4-atom Mn nucleus on a Cu(100) substrate, most stable configuration found, no reaction with the surface by GGA-PBEsol (remark: the same calculation in r2SCAN+rVV10 missed its lab check) -> binding energy per atom against isolated adatoms (positive if bound) 0.44 eV, energy to detach one atom as an isolated adatom 0.80 eV, binding energy per atom against free atoms (positive if bound) 3.48 eV, energy to split into adsorbed clusters of 2 and 2 atoms 0.88 eV
Mn_4 on clean Ta-terminated θ-TaN(0001), most stable configuration found, no reaction with the surface by RPBE (remark: the same calculation in r2SCAN+rVV10 missed its lab check) -> binding energy per atom against isolated adatoms (positive if bound) 0.14 eV, energy to detach one atom as an isolated adatom 0.07 eV, binding energy per atom against free atoms (positive if bound) 3.15 eV, energy to split into adsorbed clusters of 2 and 2 atoms 0.84 eV
a 5-atom Pt cluster on monolayer MoSe2, lowest form found, unreacted with the surface by GGA-PBEsol (remark: the same calculation in r2SCAN+rVV10 missed its lab check) -> binding energy per atom against isolated adatoms (positive if bound) 0.82 eV, energy to detach one atom as an isolated adatom 1.14 eV, energy per atom relative to the bulk metal 2.17 eV, energy to split into adsorbed clusters of 3 and 2 atoms 2.52 eV
Au4 supported on trimethylsilylated α-cristobalite SiO2(101) with OSiMe3 and OH surface densities of 2.4 and 2.4 nm⁻², respectively, most stable configuration found, no reaction with the surface by HSE06+D3(BJ)//r2SCAN+rVV10 (remark: the same calculation in r2SCAN+rVV10 missed its lab check; may include a change of the surface itself; an atom lies within the surface; the flat form isn't level) -> binding energy per atom against isolated adatoms (positive if bound) 1.44 eV, binding energy per atom against free atoms (positive if bound) 1.96 eV, energy to split into adsorbed clusters of 2 and 2 atoms 0.51 eV
a 4-atom W cluster on bare C54-TiSi2(001), lowest form found, unreacted with the surface by r2SCAN+rVV10 (remark: this method missed its lab check; rests on an intact structure that is metastable against reacting with the surface; the thin slab distorts; the surface is metastable, as it has a lower form) -> binding energy per atom against isolated adatoms (positive if bound) 1.38 eV, energy to detach one atom as an isolated adatom 2.31 eV, energy per atom relative to the bulk metal 1.89 eV, binding energy per atom against free atoms (positive if bound) 6.46 eV, energy to split into adsorbed clusters of 2 and 2 atoms 2.83 eV
5-atom In cluster on the clean buckled-dimer Si(100)-p(2×2) surface, most stable configuration found, no reaction with the surface by r2SCAN+rVV10 (remark: this method missed its lab check; the flat form isn't level) -> binding energy per atom against isolated adatoms (positive if bound) 0.37 eV, energy to detach one atom as an isolated adatom 0.79 eV, binding energy per atom against free atoms (positive if bound) 3.13 eV, energy to split into adsorbed clusters of 3 and 2 atoms 0.00 eV
Ag_n (n = 4) on bare rutile-phase TiO2(110), most stable configuration found, no reaction with the surface by GGA-PBEsol (remark: the same calculation in r2SCAN+rVV10 missed its lab check; depends on the slab's thickness) -> binding energy per atom against isolated adatoms (positive if bound) 0.90 eV, energy to detach one atom as an isolated adatom 0.73 eV, energy per atom relative to the bulk metal 1.25 eV, binding energy per atom against free atoms (positive if bound) 1.83 eV, energy to split into adsorbed clusters of 2 and 2 atoms 0.59 eV
a 4-atom Sb cluster on W(110), with half a layer of O in threefold hollows (2×1), lowest form found, unreacted with the surface by GGA-PBEsol (remark: the same calculation in r2SCAN+rVV10 missed its lab check; a larger cell may hold a lower, longer shape; the flat form isn't level) -> binding energy per atom against isolated adatoms (positive if bound) -0.36 eV, energy to detach one atom as an isolated adatom -1.35 eV, binding energy per atom against free atoms (positive if bound) 3.34 eV, energy to split into adsorbed clusters of 2 and 2 atoms -1.27 eV
a 4-atom Ir cluster on hydroxylated α-Al2O3(0001), with 15.3 bridging OH per nm², lowest form found, unreacted with the surface by r2SCAN+rVV10 (remark: this method missed its lab check; the intact adatom is only metastable) -> binding energy per atom against isolated adatoms (positive if bound) 2.65 eV, energy to detach one atom as an isolated adatom 3.96 eV
5-atom Co cluster on β-Si3N4(10-10) with 4.5 NH2 and 4.5 NH per nm², most stable configuration found, no reaction with the surface by GGA-PBEsol (remark: the same calculation in r2SCAN+rVV10 missed its lab check; may include a change of the surface itself; rests on an intact structure that is metastable against reacting with the surface) -> binding energy per atom against isolated adatoms (positive if bound) 2.29 eV
a 2-atom Re cluster on bare RuO2(110), lowest form found, including any reaction with the surface by GGA-PBEsol (remark: the same calculation in r2SCAN+rVV10 missed its lab check; it reacts with the surface, and a lower structure may well be missing; the slab's magnetism may be an artefact) -> binding energy per atom against isolated adatoms (positive if bound) 0.05 eV, energy per atom relative to the bulk metal 0.89 eV, binding energy per atom against free atoms (positive if bound) 7.90 eV
a 5-atom Sn cluster on bare TiC(100), lowest form found, unreacted with the surface by RPBE (remark: the same calculation in r2SCAN+rVV10 missed its lab check; a larger cell may hold a lower, longer shape) -> binding energy per atom against isolated adatoms (positive if bound) 0.86 eV, energy to detach one atom as an isolated adatom 0.77 eV, binding energy per atom against free atoms (positive if bound) 3.02 eV, energy to split into adsorbed clusters of 3 and 2 atoms 0.83 eV
2-atom Al cluster on the clean buckled-dimer Ge(100)-p(2×2) surface, most stable configuration found, no reaction with the surface by HSE06+D3(BJ)//r2SCAN+rVV10 (remark: the same calculation in r2SCAN+rVV10 missed its lab check; may include a change of the surface itself; the intact adatom is only metastable) -> binding energy per atom against isolated adatoms (positive if bound) 0.69 eV, energy to detach one atom as an isolated adatom 1.37 eV
5-atom Fe cluster on the hydroxylated m-HfO2 (-111) surface, with terminal and bridging OH coverages of 2.3 and 2.3 nm⁻², most stable configuration found, no reaction with the surface by r2SCAN+rVV10 (remark: this method missed its lab check; rests on an intact structure that is metastable against reacting with the surface) -> binding energy per atom against isolated adatoms (positive if bound) 0.93 eV, energy to detach one atom as an isolated adatom 1.73 eV, energy per atom relative to the bulk metal 1.87 eV, binding energy per atom against free atoms (positive if bound) 3.02 eV, energy to split into adsorbed clusters of 3 and 2 atoms 1.85 eV
cluster of 5 magnesium atoms on adsorbate-free CoSi2(111) whose surface is a Si-Co-Si trilayer, most stable configuration found, no reaction with the surface by r2SCAN+rVV10 (remark: this method missed its lab check; a larger cell may hold a lower, longer shape) -> binding energy per atom against isolated adatoms (positive if bound) -0.74 eV, energy to detach one atom as an isolated adatom -2.09 eV, energy per atom relative to the bulk metal -0.66 eV, binding energy per atom against free atoms (positive if bound) 2.47 eV, energy to split into adsorbed clusters of 3 and 2 atoms -2.49 eV
adsorbed platinum cluster of 2 atoms on clean NiAl(110), most stable configuration found, no reaction with the surface by r2SCAN+rVV10 (remark: this method missed its lab check) -> binding energy per atom against isolated adatoms (positive if bound) 0.08 eV, energy to detach one atom as an isolated adatom 0.17 eV, energy per atom relative to the bulk metal 0.33 eV, binding energy per atom against free atoms (positive if bound) 5.78 eV
adsorbed aluminum cluster of 5 atoms on clean TaC(100), most stable configuration found, no reaction with the surface by RPBE (remark: the same calculation in r2SCAN+rVV10 missed its lab check; a larger cell may hold a lower, longer shape) -> binding energy per atom against isolated adatoms (positive if bound) 0.33 eV, energy to detach one atom as an isolated adatom 0.32 eV, energy per atom relative to the bulk metal 0.17 eV, binding energy per atom against free atoms (positive if bound) 2.99 eV, energy to split into adsorbed clusters of 3 and 2 atoms 0.30 eV
a 2-atom Fe cluster on Rh(111), lowest form found, unreacted with the surface by GGA-PBEsol (remark: the same calculation in r2SCAN+rVV10 missed its lab check) -> binding energy per atom against isolated adatoms (positive if bound) 0.07 eV, energy to detach one atom as an isolated adatom 0.13 eV, energy per atom relative to the bulk metal 0.90 eV, binding energy per atom against free atoms (positive if bound) 4.76 eV
Ni_3/(2×1)-O/Mo(110) (θ_O = 0.5 ML, O at 3-fold hollow sites), lowest-energy configuration found, surface reaction allowed by r2SCAN+rVV10 (remark: this method missed its lab check; it reacts with the surface, and a lower structure may well be missing) -> binding energy per atom against isolated adatoms (positive if bound) 0.42 eV, energy per atom relative to the bulk metal 0.82 eV, binding energy per atom against free atoms (positive if bound) 4.03 eV
adsorbed niobium cluster of 4 atoms on clean RuAl(110), most stable configuration found, no reaction with the surface by r2SCAN+rVV10 (remark: this method missed its lab check; the program warned about an electronic state; the slab's magnetism may be an artefact) -> binding energy per atom against isolated adatoms (positive if bound) -0.03 eV, energy to detach one atom as an isolated adatom 0.19 eV, energy per atom relative to the bulk metal 0.46 eV, binding energy per atom against free atoms (positive if bound) 6.30 eV, energy to split into adsorbed clusters of 2 and 2 atoms 0.77 eV
a 3-atom Zn cluster on bare MgO(100), lowest form found, unreacted with the surface by r2SCAN+rVV10 (remark: this method missed its lab check) -> binding energy per atom against isolated adatoms (positive if bound) 0.19 eV, energy to detach one atom as an isolated adatom 0.47 eV, energy per atom relative to the bulk metal 1.20 eV, binding energy per atom against free atoms (positive if bound) 0.49 eV
4-atom Fe cluster on single-layer hexagonal BN, most stable configuration found, no reaction with the surface by rev-vdW-DF2 (remark: the same calculation in r2SCAN+rVV10 missed its lab check) -> binding energy per atom against isolated adatoms (positive if bound) 1.99 eV, energy to detach one atom as an isolated adatom 2.83 eV, energy per atom relative to the bulk metal 2.75 eV, binding energy per atom against free atoms (positive if bound) 2.28 eV, energy to split into adsorbed clusters of 2 and 2 atoms 2.92 eV
a 6-atom Mn cluster on Ru(0001), with a full layer of H in fcc hollows, lowest form found, unreacted with the surface by r2SCAN+rVV10 (remark: this method missed its lab check; a larger cell may hold a lower, longer shape; rests on an intact structure that is metastable against reacting with the surface) -> binding energy per atom against isolated adatoms (positive if bound) 0.40 eV, energy to detach one atom as an isolated adatom 0.45 eV, binding energy per atom against free atoms (positive if bound) 3.02 eV, energy to split into adsorbed clusters of 4 and 2 atoms 0.73 eV, energy to split into adsorbed clusters of 3 and 3 atoms 0.55 eV
4-atom palladium cluster supported on monolayer PtSe2 in the 1T phase, most stable configuration found, no reaction with the surface by r2SCAN+rVV10 (remark: this method missed its lab check) -> binding energy per atom against isolated adatoms (positive if bound) 0.31 eV, binding energy per atom against free atoms (positive if bound) 3.03 eV